First-principles data

At the HSE06 level, Ti2NbSb (Ama2) (-0.75% biaxial strain in the (001) plane) shows a theoretical electronic band gap of 0.00 eV. According to r²SCAN, Ta4GaGeC2 (P-6m2) has a theoretical electronic band gap of 0.00 eV. At the HSE06 level, Mg2TiGeO6 (C2/m) (keeping the Mg2SnGeO6 lattice) shows a theoretical electronic band gap of 3.96 eV. According to HSE06, Tl2AgSb (Amm2) (at 2 gigapascals) has a theoretical electronic band gap of 0.00 eV.